compound & symmetry & functional & result & experiment \\
\hline
Mg$_{2}$SnO$_{4}$ & Cmmm, no. 65 & r2SCAN+rVV10 & density 4.79 g/cm³; energy above competing phases 126 meV/atom; cohesive energy 5.07 eV/atom & Mg2SnO4 (spinel, Fd-3m): density = 4.864 g/cm³ (X-ray density) \\
BeIrSbS$_{2}$ & Pca2$_{1}$, no. 29 & r2SCAN+rVV10 & density 7.56 g/cm³; cohesive energy 4.89 eV/atom & - \\
Be$_{2}$B$_{2}$O$_{5}$ & C2, no. 5 & r2SCAN & density 3.12 g/cm³; energy above competing phases 64 meV/atom; cohesive energy 6.50 eV/atom & - \\
Po$_{2}$Te & P-3m1, no. 164 & rev-vdW-DF2 & density 8.51 g/cm³; energy above competing phases 3 meV/atom; states at Fermi level 0.49 per eV per atom & - \\
NiAs-type ScTe & - & r2SCAN+rVV10 & density 5.66 g/cm³; energy above competing phases -16 meV/atom; cohesive energy 4.72 eV/atom; states at Fermi level 0.68 per eV per atom & density = 5.65 g/cm³ (hexagonal, 298 K) \\
Sc$_{3}$TiRh$_{4}$SbTe$_{3}$ & P-43m, no. 215 & r2SCAN & density 7.53 g/cm³; energy above competing phases 9 meV/atom; cohesive energy 5.10 eV/atom & - \\
K$_{3}$WN$_{3}$ & C2/m, no. 12 & r2SCAN & density 4.01 g/cm³; energy above competing phases 74 meV/atom; cohesive energy 4.07 eV/atom & - \\
HgTa$_{2}$O$_{6}$ & Pnma, no. 62 & r2SCAN & density 9.14 g/cm³; cohesive energy 6.21 eV/atom & - \\
Cs$_{5}$RbIn$_{2}$Bi$_{2}$As$_{2}$ & Cm, no. 8 & r2SCAN+rVV10 & density 4.97 g/cm³; energy above competing phases 24 meV/atom; cohesive energy 2.34 eV/atom & - \\
Cd$_{8}$SbAsP$_{2}$I$_{4}$ & P1, no. 1 & r2SCAN+rVV10 & density 5.19 g/cm³; energy above competing phases 25 meV/atom; cohesive energy 2.16 eV/atom & - \\
AgMgBeAlTe$_{4}$ & I-4, no. 82 & r2SCAN+rVV10 & density 4.90 g/cm³; energy above competing phases 18 meV/atom; cohesive energy 3.38 eV/atom & - \\
InGaO$_{3}$ & R3c, no. 161 & r2SCAN & density 7.03 g/cm³; energy above competing phases 45 meV/atom; cohesive energy 4.68 eV/atom & - \\